First-principles data

vdW-DF-cx gives n = 3 Ruddlesden-Popper Ba₄Pb₃O₁₀ (remark: doubtful: it includes the strain energy of another functional's geometry) an energy of formation of -2.03 eV/atom. DFT-HSE06 gives Sn3WSe8 (R-3m) (remark: doubtful: it includes the strain energy of another functional's geometry) an energy of formation of -0.30 eV/atom. DFT (LDA) predicts that Y₂CoPd₃ (R3̄m) (remark: doubtful: it includes the strain energy of another functional's geometry) has an energy of formation of -0.62 eV/atom. MS-PBEl predicts that PdCoIn₄ (P4/mmm) has an energy of formation of -0.16 eV/atom. RPA@r2SCAN gives RuPt3Al4 (P4/mmm) an energy of formation of -0.94 eV/atom. MACE-MPA-0 (machine-learned potential) gives chalcopyrite LiInSe2 (I-42d) an energy of formation of -0.89 eV/atom. DFT-HSE06 predicts that TaRh6Al5 (Cmmm) (remark: doubtful: it includes the strain energy of another functional's geometry) has an energy of formation of -1.18 eV/atom. DFT-PBEsol gives In₂Al₄P₃Sb₃ (P3m1) an energy of formation of -0.20 eV/atom.